DFT results

The 193Ir Mössbauer parameters of Cu1 Ir2 La2 (C2/c) was studied in DFT-r2SCAN, where its quadrupole splitting (Ir) equals -6.52 mm/s, its field gradient Vzz (Ir) equals -38.2 ×10²¹ V/m² and its field gradient's asymmetry (Ir) equals 0.82. Within DFT-r2SCAN, CuTe in contact with ZnO(0001) is found to have an interface energy of 0.84 J/m².